compound & space group & case & method & remark & relaxed work of separation (both faces together) [J/m²] \\
\hline
Rh & Fm-3m & cleavage along a (111) plane doped with Ni at Rh sites, nickel sheet concentration 4.0/nm², equivalent to 1 in every 4 primitive planar cells, neutral supercell, split at an interlayer distance of 2.19 Å & PBEsol on rescaled r²SCAN geometries & not checked against measurements; may be of another magnetic state & 4.83 \\